First-principles data

Calculations on TiAlRu2 (space group #123) with PBEsol yield a resistivity from phonons at 300 K (in the basal plane) of 13.13 μΩ cm, a resistivity from phonons at 300 K (along c) of 20.86 μΩ cm, an electron-phonon coupling constant λ of 0.396 and an electrons' mean free path at 300 K of 8.044 nm.

With PBEsol, we obtain for NbVC2 (space group #187) a resistivity from phonons at 300 K (in the basal plane) of 38.08 μΩ cm, a resistivity from phonons at 300 K (along c) of 13.57 μΩ cm, an electron-phonon coupling constant λ of 1.047 and an electrons' mean free path at 300 K of 4.234 nm.

With PBEsol, we obtain for barium disilicide (BaSi2) (space group #166) a resistivity from phonons at 300 K (in the basal plane) of 79.65 μΩ cm, a resistivity from phonons at 300 K (along c) of 88.05 μΩ cm, an electron-phonon coupling constant λ of 0.592 and an electrons' mean free path at 300 K of 3.724 nm.

With PBEsol, we obtain for blue gold (AuIn2) ((001)-plane biaxial strain: -3%, cell clamped out of plane) a resistivity from phonons at 300 K (in the basal plane) of 6.014 μΩ cm, a resistivity from phonons at 300 K (along c) of 5.702 μΩ cm, an electron-phonon coupling constant λ of 0.324 and an electrons' mean free path at 300 K of 19.49 nm. Measurements on unstrained AuIn2 (Fm-3m) find a resistivity of 6.3 μΩ cm (273 K).